trinickel silicide [Pm-3m], Os dissolved, chemical potentials bounded by the elemental phases or spontaneous vacancy formation, competing compounds not considered; DFT (r2SCAN) (remark: not checked against measurements; this route is in doubt); equilibrium activation energy of diffusion as an interstitial, from its most stable site (Ni-rich) 4.88 eV; equilibrium activation energy of diffusion as an interstitial, from its most stable site (Si-rich) 5.46 eV
RhSi [Pnma], dissolved Ir, rich limits set by the pure elements or spontaneous vacancies, ignoring other compounds; PBEsol on r2SCAN geometries (remark: not checked against measurements); equilibrium activation energy of diffusion as an interstitial, from its most stable site (Rh-rich) 4.06 eV; equilibrium activation energy of diffusion as an interstitial, from its most stable site (Si-rich) 5.83 eV
NbSi2 [P6222], dissolved Pd, rich limits set by the pure elements or spontaneous vacancies, ignoring other compounds; PBEsol on r2SCAN geometries (remark: not checked against measurements); equilibrium activation energy of diffusion as an interstitial, from its most stable site (Nb-rich) 3.75 eV; equilibrium activation energy of diffusion as an interstitial, from its most stable site (Si-rich) 4.13 eV